the chromium hafnium nitride CrHf₂N₄ in Pbam was studied in r2SCAN meta-GGA, where its compression modulus equals 257 GPa.
Within r2SCAN+U, Ba₃HgMn₂(SO₄)₆ in P312 is found to have a compression modulus of 33 GPa.
Within r2SCAN meta-GGA, Zr4WMoC2N2 in Pmma is found to have a compression modulus of 252 GPa.
Within r2SCAN meta-GGA, TiRh₆Be₅ intermetallic in Cmmm is found to have a compression modulus of 223 GPa.
Within r2SCAN meta-GGA, the potassium calcium fluoride KCaF₃ in Pnma is found to have a compression modulus of 53 GPa.
Sc2SbSe in R-3m was studied in r2SCAN meta-GGA, where its compression modulus equals 76 GPa.
Within r2SCAN+rVV10, the silver bismuth sulfide AgBiS₂ in C2/c is found to have a compression modulus of 35 GPa.
Within r2SCAN meta-GGA, the vanadium tungsten nickel nitride V₃WNi₂N in Fd-3m is found to have a compression modulus of 261 GPa.
Within r2SCAN+rVV10, CsLiGa₂Te₂Se₂ in I-4m2 is found to have a compression modulus of 35 GPa.
Within r2SCAN+D4, Si5S2 in P-4m2 is found to have a compression modulus of 39 GPa.
Within r2SCAN+U, the aluminum molybdenum oxide Al₃MoO₆ in P2₁/m is found to have a compression modulus of 189 GPa.
BaLa3Ga4 in Pmmm was studied in r2SCAN+rVV10, where its compression modulus equals 35 GPa.
BaRuIrAs2 in I-4m2 was studied in r2SCAN meta-GGA, where its compression modulus equals 91 GPa.
the niobium iron osmium antimonide Nb₄FeOs₃Sb₄ in P-43m was studied in r2SCAN meta-GGA, where its compression modulus equals 190 GPa.
Within r2SCAN meta-GGA, the titanium zinc nitride Ti₂ZnN in Cmcm is found to have a compression modulus of 164 GPa.
Within r2SCAN+U, Y₆V₅SiO₂₄ in I-4m2 is found to have a compression modulus of 140 GPa.
Mg2RuAl in P4mm was studied in r2SCAN meta-GGA, where its compression modulus equals 74 GPa.
the tantalum tungsten molybdenum sulfide TaW₁₇MoS₃₅ in Cm was studied in r2SCAN+rVV10, where its compression modulus equals 64 GPa.
Y3N2F2 in R-3m was studied in r2SCAN+rVV10, where its compression modulus equals 134 GPa.
Within r2SCAN meta-GGA, Ir₂GeSb in P2₁/m is found to have a compression modulus of 178 GPa.
YBi2Cu3O3Se3 in Pmmn was studied in r2SCAN meta-GGA, where its compression modulus equals 89 GPa.
La2Ti2O7 in Cmc21 was studied in r2SCAN+U, where its compression modulus equals 146 GPa.
W5O12F6 in P1 was studied in r2SCAN+rVV10, where its compression modulus equals 29 GPa.
the niobium molybdenum selenide NbMo₆Se₈ in P1 was studied in DFT (PBEsol), where its compression modulus equals 67 GPa.
Ba₂La₂GeS₃ in Pmma was studied in r2SCAN+rVV10, where its compression modulus equals 56 GPa.
the indium aluminum oxide InAlO₃ in Pnma was studied in DFT-LDA, where its compression modulus equals 224 GPa.
Within r2SCAN meta-GGA, the lead magnesium zirconium oxide PbMg₂ZrO₆ in R3 is found to have a compression modulus of 146 GPa.
Within r2SCAN meta-GGA, In₄GaO₆(PO₄) in P-1 is found to have a compression modulus of 103 GPa.
Within r2SCAN meta-GGA, the tungsten aluminum silicide WAlSi in Fdd2 is found to have a compression modulus of 205 GPa.
Within r2SCAN meta-GGA, MgAl₂Si₁₀O₂₄ in P1 is found to have a compression modulus of 18 GPa.
the sodium niobium sulfide Na₄Nb₂S₁₁ in C2 was studied in r2SCAN meta-GGA, where its compression modulus equals 10 GPa.
Within r2SCAN+rVV10, KTi₄O₃N₂ in P-6m2 is found to have a compression modulus of 200 GPa.